Within PET-OMAD-S+D3(BJ) (machine-learned potential), Br substituting for Te (site 3 of 9) in Bi2Sb4Te9 (P1) (1 in 18) is found to have a substitution energy of -0.62 eV.
Within HSEsol, Cu2ZnSnS4 (I-42m) (remark: doubtful) is found to have a calculated largest E_g near the Fermi energy of 0.941 eV.